Computed values

| Formula | Symmetry | Case | Method | Remark | Result |
|---|---|---|---|---|---|
| AlB2 | P6/mmm | Co substitutional on Al (Co_Al), substituted fraction x = 1/18 | MS0 | doubtful: it includes the strain energy of another functional's geometry | substitution energy 0.54 eV |
| Sr2Ag4GaSn3 | C222 | La substitutional on Sr (La_Sr), substituted fraction x = 1/6 | DFT-HSE06 | - | density of states within about 0.4 eV of the Fermi level 0.391 states/eV per atom |